Calculated properties

## monoclinic Sc₃AsTe in P2₁/m, #11
DFT-r2SCAN results
N(E_F) with SOC: 0.54 per eV per atom

## trigonal PtRu₂Sc₃ in P3̄m1, #164
DFT-r2SCAN results
N(E_F) with SOC: 0.42 per eV per atom
spin-orbit-corrected cohesive energy E_coh: 5.79 eV atom⁻¹

## tetragonal In₃NbHf₄ in P4/mmm, #123
DFT-r2SCAN results
N(E_F) with SOC: 0.58 per eV per atom

## tetragonal Ga₄AuPt₃Sr₂ in P4̄m2, #115
DFT-r2SCAN results
N(E_F) with SOC: 0.48 per eV per atom